Within PBEsol + Boltzmann transport with a constant mean free path, RhSn2 (space group Cmce) (r2SCAN structure, axes b < c < a) (remark: not checked against measurements) is found to have an orbital magnetoresistance with the field perpendicular to the current (three-axis average, field × mean free path = 100 T nm) of 3.8 %, an orbital magnetoresistance with the field perpendicular to the current (three-axis average, field × mean free path = 1000 T nm) of 110 %, an orbital LMR at B × MFP = 100 T nm (mean of three axes) of 1.9 % and an orbital LMR at B × MFP = 1000 T nm (mean of three axes) of 27 %.
Bi$_7$Cu$_4$S$_{12}$ (space group C2/m, No. 12) (relaxed using the r2SCAN functional, b the shortest axis and a the longest) was studied in HSE06 + Boltzmann transport with a constant mean free path (remark: not checked against measurements), where its orbital magnetoresistance with the field perpendicular to the current (three-axis average, field × mean free path = 100 T nm) equals 1.3 %, its orbital magnetoresistance with the field perpendicular to the current (three-axis average, field × mean free path = 1000 T nm) equals 51 %, its orbital LMR at B × MFP = 100 T nm (mean of three axes) equals 0.68 % and its orbital LMR at B × MFP = 1000 T nm (mean of three axes) equals 15 %.
Within r2SCAN + Boltzmann transport with a constant mean free path, CaPtSn (space group Pnma, No. 62) (DFT-r2SCAN optimised structure, b$_0$ < a$_0$ < c$_0$) (remark: not checked against measurements) is found to have an orbital magnetoresistance with the field perpendicular to the current (three-axis average, field × mean free path = 100 T nm) of 1.9 %, an orbital magnetoresistance with the field perpendicular to the current (three-axis average, field × mean free path = 1000 T nm) of 39 %, an orbital LMR at B × MFP = 100 T nm (mean of three axes) of 0.96 % and an orbital LMR at B × MFP = 1000 T nm (mean of three axes) of 16 %.
Within LAK + Boltzmann transport with a constant mean free path, Lu$_3$Cu$_4$Ge$_4$ (space group Immm, No. 71) (structure optimized with r2SCAN, axes chosen so that c > b > a) (remark: not checked against measurements) is found to have an orbital magnetoresistance with the field perpendicular to the current (three-axis average, field × mean free path = 100 T nm) of 1.5 %, an orbital magnetoresistance with the field perpendicular to the current (three-axis average, field × mean free path = 1000 T nm) of 36 %, an orbital LMR at B × MFP = 100 T nm (mean of three axes) of 0.45 % and an orbital LMR at B × MFP = 1000 T nm (mean of three axes) of 7.6 %.
rock-salt ZrC (space group Fm-3m) (r2SCAN structure) was studied in r2SCAN + Boltzmann transport with a constant mean free path (remark: not checked against measurements), where its orbital magnetoresistance with the field perpendicular to the current (three-axis average, field × mean free path = 100 T nm) equals 1.8 %, its orbital magnetoresistance with the field perpendicular to the current (three-axis average, field × mean free path = 1000 T nm) equals 70 %, its orbital LMR at B × MFP = 100 T nm (mean of three axes) equals 0.18 % and its orbital LMR at B × MFP = 1000 T nm (mean of three axes) equals 3.1 %.
YPdPb (space group P-62m, No. 189) (after r2SCAN structural relaxation) was studied in LAK + Boltzmann transport with a constant mean free path (remark: not checked against measurements), where its orbital magnetoresistance with the field perpendicular to the current (three-axis average, field × mean free path = 100 T nm) equals 1.4 %, its orbital magnetoresistance with the field perpendicular to the current (three-axis average, field × mean free path = 1000 T nm) equals 44 %, its orbital LMR at B × MFP = 100 T nm (mean of three axes) equals 0.54 % and its orbital LMR at B × MFP = 1000 T nm (mean of three axes) equals 16 %.
Within PBEsol + Boltzmann transport with a constant mean free path, YCuSi (space group P63/mmc) (r2SCAN structure) (remark: not checked against measurements) is found to have an orbital magnetoresistance with the field perpendicular to the current (three-axis average, field × mean free path = 100 T nm) of 1.9 %, an orbital magnetoresistance with the field perpendicular to the current (three-axis average, field × mean free path = 1000 T nm) of 66 %, an orbital LMR at B × MFP = 100 T nm (mean of three axes) of 0.34 % and an orbital LMR at B × MFP = 1000 T nm (mean of three axes) of 7.3 %.
Within r2SCAN + SOC + Boltzmann transport with a constant mean free path, BiPdTe (space group P2$_1$3, No. 198) (after r2SCAN structural relaxation) (remark: not checked against measurements; without dispersion, so weakly bound layers or chains may lie too far apart) is found to have an orbital magnetoresistance with the field perpendicular to the current (three-axis average, field × mean free path = 100 T nm) of 2.0 %, an orbital magnetoresistance with the field perpendicular to the current (three-axis average, field × mean free path = 1000 T nm) of 63 %, an orbital LMR at B × MFP = 100 T nm (mean of three axes) of 1.0 % and an orbital LMR at B × MFP = 1000 T nm (mean of three axes) of 25 %.